Formula, System, Theory, Remark, Result
CCHCHCHCC/Pt(111), -, rev-vdW-DF2, -, shortest bond from adsorbate C to surface Pt 1.98 Å; longest C-C bond length within the adsorbate 1.42 Å; C-H bond length within the adsorbate 1.09 Å
insertion reaction WF6 + GeH2 → W(GeH2F)F5 in the gas phase, -, ωB97X-D3(BJ), -, reaction entropy at 298 K and 1 bar -129.2 J/(mol K); zero-point contribution to the reaction enthalpy 13.6 kJ/mol
α-cristobalite SiO2(101) with 4.9 single silanols per nm², "reaction O-Y(C5H5)2* + H2O → O-Y(C5H5)(OH)* + CpH (co-reactant's ligand exchange; following O-H* + YCp3 → O-Y(C5H5)2* + CpH; the grafted Y is bonded to one O and one OH of the surface), 1.63 nm² cell", transition-state theory on HSE06-D3(BJ)//r2SCAN+rVV10, r2SCAN+rVV10 missed its lab check on barriers; the products lie above the transition state, "log10 of the rate of crossing the barrier in s⁻¹ (from the gas at 1 Torr, per free site, 300 °C) 2.0; log10 of the rate of crossing the barrier in s⁻¹ (from the gas at 1 Torr, per free site, 400 °C) 2.0; log10 of the rate constant of crossing the barrier in s⁻¹ (from the adsorbed state, 100 °C) -1.4; log10 of the rate constant of crossing the barrier in s⁻¹ (from the adsorbed state, 200 °C) 1.3; log10 of the rate constant of crossing the barrier in s⁻¹ (from the adsorbed state, 300 °C) 3.0; log10 of the rate constant of crossing the barrier in s⁻¹ (from the adsorbed state, 400 °C) 4.2"
CF2 on InP(100)(2×2) terminated by P dimers carrying one H per dimer, molecularly adsorbed at 0.72 per nm², r2SCAN+rVV10, "at best metastable, as a reacted form is lower in r2SCAN+rVV10; a bond of the surface opens", deformation energy of the surface 1.39 eV; deformation energy of the adsorbate 0.29 eV; interaction energy of the deformed adsorbate and surface -3.26 eV; nonlocal dispersion term of the adsorption energy -0.16 eV; zero-point energy change on adsorption 0.07 eV; highest harmonic wavenumber of the adsorbate 980 cm-1
gallium monoarsenide, "missing arsenic atom neighboring a beryllium dopant on a gallium site, charge -1, spin 1/2, about Cs symmetry, nucleus: As with 4 Ga at 2.45 to 2.49 Å, 2.49 Å from the atom with the most spin", PBEsol on HSE06 geometries, this charge is never the stable one, quadrupole coupling eQVzz/h of ⁷⁵As 25.0 MHz; net spin on the atom (in its Voronoi cell) 0.053 electrons
pristine (0001) facet of β-phase Si3N4, "C atom (bonded to 3 H and N; C-N 1.49 Å; one of 7 alike) of intact adsorbed Sn(NMe2)4, adsorbed at an areal density of 0.67/nm²", PBEsol ΔSCF on r2SCAN+rVV10 geometries, "its lab check passed, but had no case like this; the surface is metastable, as it has a lower form", "core-level C 1s binding energy (from the vacuum level of the adsorbate-free surface, calibrated to one measured line) 291.47 eV"
amorphous 3:2:1 indium-gallium-zinc oxide, "H atom (neighbours Ga at 1.67 Å (which has 3 O), Ga at 1.68 Å (3 O); nearest O at 2.62 and 2.64 Å) at an O vacancy holding one H (charge -1; as H on metal; the missing O was bonded to 2 In and 2 Ga; nearest metals Ga at 1.7 Å, Ga at 1.9 Å, In at 2.9 Å, In at 3.4 Å and In at 3.4 Å)", r2SCAN, "such values missed their lab check, which had only other elements; a learned potential made the glass; it may ionize in a larger cell; metals trap two of the electrons, and in HSE06 such forms are almost never as stable as charge +1; includes a lasting rearrangement of the glass", quadrupole coupling C_Q of ²H 0.068 MHz; field-gradient asymmetry η 0.54
V_O near the orthorhombic HfO2(100)/amorphous SiO2 interface, "5.0 Å into the amorphous SiO2 from interface 1, total charge 0, reaction: Si-Si + H2O → Si-OH + H-Si", r2SCAN, one path at one site in one model; may include a change elsewhere in the stack; not checked against measurements, energy of the transition state relative to the neutral site alone and H2O in the gas 0.92 eV